Simulation summary

| crystal | symmetry | case | functional | remark | relative energy taking the Cm atomic ordering with 42% unlike-species pairs as zero [meV per atom] |
|---|---|---|---|---|---|
| In₃AlAs₄ | Amm2, #38 | - | DFT-r2SCAN | - | 5.577 |
| GaAl₃As₄ | Cc, #9 | - | DFT-r2SCAN | doubtful: it includes the strain energy of another functional's geometry | -0.004 |
| Zn₄SSe₃ | Cm, #8 | ordered Cm structure with 46% unlike-atom pairs | Stillinger-Weber (force field) | - | -0.706 |
| In₃AlSb₄ | Cm, #8 | ordered Cm structure with 33% unlike-atom pairs | PET-OMAD-S (machine-learned potential) | - | 0.483 |
| SnSi₃Ge₄ | Cc, #9 | - | MACE-MPA-0 (machine-learned potential) | - | -3.128 |
| Nb3AsP2 | Cm | Cm order with 50% unlike pairs | revTPSS | doubtful: it includes the strain energy of another functional's geometry | -0.600 |
| In₃GaN₄ | Pm, #6 | - | SevenNet-0 (machine-learned potential) | - | -5.692 |